DFT results

compound & symmetry & system & functional & remark & highest Γ-point phonon frequency [cm^-1] \\
\hline
Sn$_{4}$Ge$_{3}$Si$_{3}$ & #160 & - & DFT (PBE) & without LO-TO splitting & 433 \\
hcp Al & P63/mmc & -0.5% biaxial strain in the (0001) plane & EAM (force field) & without LO-TO splitting & 295 \\
YAlO3 & Cm & - & DFT (PBE) & without LO-TO splitting & 752 \\
LiBTe$_{2}$ & #156 & - & SevenNet-l3i5 (machine-learned potential) & without LO-TO splitting & 537 \\